Compound, Symmetry, Case, Method, Result
Zr3Be2Ge2, Immm, spin-orbit: if heavy, "phonons alone in r2SCAN, at 300 K", "phonon-limited resistivity at 300 K in r2SCAN, with any correction for spin-orbit coupling 19.61 μΩ cm; mean free path of electrons at 300 K in r2SCAN, with any correction for spin-orbit coupling 10.7 nm"
Li2Si2O5, Aem2, -, HSE06 hybrid DFT, calculated band gap 7.16 eV